With HSE06, we obtain for a chlorine dopant on a carbon site (ClC) in 3C-silicon carbide [F-43m] (3C polytype, charge +2, spin 1/2, about Td symmetry, nucleus: C with 4 Si at 1.88 to 1.89 Å, 3.27 Å from the atom with the most spin, mean of 12 alike) (remark: the cell is far too small for this state) a ¹³C hyperfine tensor eigenvalue with the smallest absolute value of 2.75 MHz, a principal ¹³C hyperfine coupling constant of intermediate magnitude of 2.81 MHz, an A(¹³C) principal value (largest in magnitude) of 2.84 MHz and a core contribution to A<sub>iso</sub>(¹³C) of 0.30 MHz.